Simulation summary

- tetragonal ZnBeS₂ (space group I4̄2d, tetragonal): r2SCAN B0 88 GPa
- tetragonal Sc₂Pt₂SnSb (space group P4̄m2, tetragonal): r2SCAN B0 121 GPa
- tetragonal HfTi₅Bi₂ (space group P4/mmm, tetragonal): r2SCAN B0 107 GPa
- tetragonal CsPd₂AlGe (space group I4/mmm, tetragonal): r²SCAN+rVV10 B0 30 GPa
- trigonal Ca₈MgCd₃As₄Te₆ (space group P3m1, trigonal): r²SCAN+rVV10 B0 48 GPa
- orthorhombic OsAs₂Se (space group Pnnm, orthorhombic): r2SCAN B0 120 GPa
- Ru4AlSi3 (space group P4/mmm): r2SCAN B0 269 GPa
- ZnInAsTe (space group R3m): r²SCAN+rVV10 B0 56 GPa
- monoclinic Tc₃As (space group C2/m, monoclinic): PBEsol B0 284 GPa
- orthorhombic LuCoB₄ (space group Pbam, orthorhombic): r2SCAN B0 226 GPa
- orthorhombic CuIr₂O₆ (space group Cmmm, orthorhombic): r2SCAN B0 232 GPa
- monoclinic OsSbSe (space group P2₁/c, monoclinic): r²SCAN+rVV10 B0 152 GPa
- triclinic Mo₂₄Se₃₁ (space group P1̄, triclinic): r2SCAN B0 34 GPa
- tetragonal Ni₂PtCu₂Al₅ (space group P4/mmm, tetragonal): r2SCAN B0 163 GPa
- C40 tantalum digermanide: r2SCAN B0 163 GPa
- orthorhombic CuBe₂GaTe₄ (space group Pmn2₁, orthorhombic): r²SCAN+rVV10 B0 59 GPa
- trigonal Pb₇EuTh₈Cl₄₈ (space group P3̄, trigonal): r²SCAN+rVV10 B0 20 GPa
- cubic MgNiH₃ (space group Pm3̄m, cubic): r2SCAN B0 119 GPa
- cubic CuAlI₄ (space group P4̄3n, cubic): r²SCAN+rVV10 B0 8 GPa
- rhombohedral BaReSbO₇ (space group R3̄, rhombohedral): r2SCAN B0 70 GPa
- rhombohedral CsLa₂AgSe₄ (space group R3m, rhombohedral): r²SCAN+rVV10 B0 42 GPa
- rhombohedral NaCo₂O₄ (space group R3̄m, rhombohedral): r2SCAN B0 105 GPa
- chalcopyrite lithium gallium selenide: r²SCAN+rVV10 B0 42 GPa
- monoclinic In₂V₃Cl₈ (space group C2/m, monoclinic): r²SCAN+rVV10 B0 19 GPa